Within r2SCAN+rVV10, Al(111) surface alloy with 25 at.% Ga in the outermost layer (remark: the added element's arrangement is assumed) is found to have an E_vac − E_F of 4.2 eV.
Co(10-12) surface (P6₃/mmc, hexagonal) (non-reconstructed, misoriented from (10-11), terraces capped by a narrowly spaced plane pair, energetically preferred edge termination at the PBEsol level, its lowest-coordination site being Co with 7 nearest neighbors) was studied in r2SCAN+rVV10 on rescaled PBEsol geometries (remark: not checked against measurements), where its E_vac − E_F equals 4.6 eV. In experiments on Co (hcp, P63/mmc), the work function is 5 eV.
Pt(701) surface (Fm-3m, cubic) (off-cut from (100), not reconstructed) was studied in LDA on rescaled PBEsol geometries (remark: not checked against measurements), where its E_vac − E_F equals 5.9 eV. Measurements on Pt (Fm-3m) find a work function of 5.36 eV (average value).
Within LDA on rescaled PBEsol geometries, the (3 3 -1) surface plane of Rh (Fm-3m, cubic) (off-cut from (110), not reconstructed) (remark: not checked against measurements) is found to have an E_vac − E_F of 5.1 eV.